First-principles data

At the HSE06 hybrid DFT level, chlorine at the germanium position (Cl$_{Ge}$) in Ge$_2$As$_2$Te$_5$ [P$\bar{3}$m1] (sublattice concentration 1/8) (remark: doubtful: it includes the strain energy of another functional's geometry) shows a substitutional energy of 0.58 eV.

According to SevenNet-l3i5+D3(BJ) (machine-learned potential), Nb substituting for Ti in Hf4TiS10 [P-3m1] (1 in 4) has a substitutional energy of 1.01 eV.

At the DFT-LDA level, copper at the mercury position (Cu$_{Hg}$) in mercuric selenide [P4$_2$/mnm] (sublattice concentration 1/16) (remark: doubtful: it includes the strain energy of another functional's geometry) shows a substitutional energy of 0.53 eV.

At the r²SCAN+D3(BJ) level, F substituting for O (site 2 of 10) in TaNb3O10 [P1] (1 in 20) shows a substitutional energy of -0.71 eV.

At the r2SCAN meta-GGA level, cadmium at the bismuth position (Cd$_{Bi}$) in Sc$_4$GeCBi [P2$_1$/m] (sublattice concentration 1/4) shows a substitutional energy of 1.21 eV.

At the MACE-MPA-0 (machine-learned potential) level, platinum at the nickel position (Pt$_{Ni}$) in hexagonal Ni$_3$In (sublattice concentration 1/18) shows a substitutional energy of -0.46 eV.

According to HSE06 hybrid DFT, tin at the germanium position (Sn$_{Ge}$) in Sc$_4$Ge$_2$O [I4/mmm] (sublattice concentration 1/10) has a substitutional energy of 0.34 eV.

At the HSE06 hybrid DFT level, tantalum at the zirconium position (Ta$_{Zr}$) in ScZrP$_2$ [R$\bar{3}$m] (sublattice concentration 1/7) shows a substitutional energy of 1.95 eV.

According to GGA-PBEsol, zinc at the copper position (Zn$_{Cu}$) in Cu$_2$HgGeSSe$_3$ [Cm] (sublattice concentration 1/8) has a substitutional energy of -0.17 eV.

According to GGA-PBEsol, nickel at the cobalt position (Ni$_{Co}$) in Ti$_2$MnRh$_2$CoAl$_2$ [P$\bar{4}$m2] (sublattice concentration 1/4) has a substitutional energy of -0.05 eV.

According to r2SCAN meta-GGA, Sn substituting for Ge in Ca2GeS4 [Ama2] (1 in 4) has a substitutional energy of 0.23 eV.

At the r2SCAN meta-GGA level, copper at the gold position (Cu$_{Au}$) in Ca$_2$Pd$_3$AuSi$_4$ [P$\bar{4}$m2] (sublattice concentration 1/4) shows a substitutional energy of 0.21 eV.

At the BEEF-vdW level, Mn substituting for Mo in beta-MoB2 [R-3m] (1 in 8) (remark: doubtful: it includes the strain energy of another functional's geometry) shows a substitutional energy of 0.77 eV.

At the r2SCAN meta-GGA level, S substituting for P in Cd2GeSiP4 [I-4] (1 in 20) shows a substitutional energy of 0.31 eV.

At the GGA-PBEsol level, carbon at the nitrogen position (C$_{N}$) in Sc$_3$InN$_2$ [P6$_3$/mmc] (sublattice concentration 1/12) shows a substitutional energy of 2.77 eV.

At the HSE06 hybrid DFT level, lanthanum at the strontium position (La$_{Sr}$) in Sr$_2$FeAuO$_6$ [R$\bar{3}$] (sublattice concentration 1/6) (remark: not the ground state; doubtful: it includes the strain energy of another functional's geometry) shows a substitutional energy of -2.84 eV.

According to r²SCAN+SOC, gold at the silver position (Au$_{Ag}$) (site 2 of 3) in Pd$_3$Ag$_5$ [Cmmm] (sublattice concentration 1/20) (remark: doubtful: it includes the strain energy of another functional's geometry) has a substitutional energy of -0.19 eV.

At the HSE06 hybrid DFT level, Sr substituting for K in K2MnF6 [Fm-3m] (1 in 8) (remark: doubtful: it includes the strain energy of another functional's geometry) shows a substitutional energy of -2.33 eV.

At the r2SCAN meta-GGA level, platinum at the silver position (Pt$_{Ag}$) (14-fold site) in LaAg$_8$Cu$_4$ [C2/m] (sublattice concentration 1/16) shows a substitutional energy of -0.77 eV.

At the HSE06 hybrid DFT level, Sb substituting for As in MgPt5As [P4/mmm] (1 in 4) (remark: doubtful: it includes the strain energy of another functional's geometry) shows a substitutional energy of 0.33 eV.

At the HSE06 hybrid DFT level, chlorine at the oxygen position (Cl$_{O}$) (site 3 of 4) in beta-gadolinium molybdate [P$\bar{4}$2$_1$m] (sublattice concentration 1/24) (remark: doubtful: it includes the strain energy of another functional's geometry) shows a substitutional energy of 2.52 eV.

According to GGA-PBEsol, mercury at the gallium position (Hg$_{Ga}$) in RuCoGaGe [F$\bar{4}$3m] (sublattice concentration 1/8) has a substitutional energy of 2.00 eV.

At the optB88-vdW level, Cd substituting for Mn (4-fold site) in CuMn5S8 [I-4m2] (1 in 10) (remark: doubtful: it includes the strain energy of another functional's geometry) shows a substitutional energy of 0.55 eV.

According to OFR2, Cd substituting for Ag (next to 8 Ag, 2 Al and 2 In) in Ag6InAl [P4/mmm] (1 in 24) (remark: doubtful: it includes the strain energy of another functional's geometry) has a substitutional energy of 0.06 eV.

According to DFT-LDA, indium at the molybdenum position (In$_{Mo}$) (site 3 of 3) in Mo$_7$CrN$_8$ [P3m1] (sublattice concentration 1/14) (remark: doubtful: it includes the strain energy of another functional's geometry) has a substitutional energy of 4.74 eV.

According to DFT-LDA, mercury at the aluminum position (Hg$_{Al}$) (site 2 of 2) in Ga$_3$Al$_4$N$_7$ [C2/m] (sublattice concentration 1/16) (remark: doubtful: it includes the strain energy of another functional's geometry) has a substitutional energy of 8.40 eV.

At the PET-OMAD-S (machine-learned potential) level, phosphorus at the germanium position (P$_{Ge}$) (site 3 of 3) in Ge$_5$Si$_3$ [P$\bar{4}$m2] (sublattice concentration 1/20) shows a substitutional energy of 0.35 eV.

At the r2SCAN meta-GGA level, germanium at the tin position (Ge$_{Sn}$) (site 5 of 5) in Sn$_5$S$_9$Se [P3m1] (sublattice concentration 1/15) (remark: doubtful: it includes the strain energy of another functional's geometry) shows a substitutional energy of 0.96 eV.

At the HSE06 hybrid DFT level, cadmium at the indium position (Cd$_{In}$) in RhPdIn$_2$ [P4/mmm] (sublattice concentration 1/16) shows a substitutional energy of 0.10 eV.

According to SevenNet-0+D3(BJ) (machine-learned potential), Ge substituting for P in LiZnPO4 [I-4] (1 in 5) has a substitutional energy of 4.61 eV.

At the r2SCAN meta-GGA level, sulfur at the antimony position (S$_{Sb}$) in indium(III) antimonide [P3m1] (sublattice concentration 1/18) (remark: doubtful) shows a substitutional energy of -0.22 eV.

At the HSE06 hybrid DFT level, tin at the copper position (Sn$_{Cu}$) in stannite CZGS [I$\bar{4}$2m] (sublattice concentration 1/10) (remark: doubtful: it includes the strain energy of another functional's geometry) shows a substitutional energy of 3.26 eV.